{"compound": "amorphous SiO2 with 4.1 OH per nm²", "system": "band of the N-C stretch of CH3 bonded to N (mixed with the C-C stretch of CH3 bonded to C; the lower in wavenumber of 2 such; 2 modes per cell) at the reacting site before the step O-H* + O-Hf(NEtMe)3* → (O)2Hf(NEtMe)2* + HNEtMe (earlier: Hf(NEtMe)4 binds at O-H and loses NEtMe as HNEtMe), 1.5 nm² cell", "method": "r2SCAN+rVV10", "remark": "such values missed their lab check in r2SCAN+rVV10; one small patch, and a learned potential made the glass", "harmonic wavenumber (intensity-weighted mean) [cm-1]": 1009}
{"compound": "Si(100)-(2×1), with one NH2 and one H on each dimer, and every NH2 on the same side of the row", "system": "band of the rock of NH2 bonded to Si (2 modes per cell) at the reacting site after the step N-H* + HfCl4 → N-HfCl3* + HCl, 1.2 nm² cell", "method": "rev-vdW-DF2", "remark": "the product may have lower forms", "harmonic wavenumber (intensity-weighted mean) [cm-1]": 817}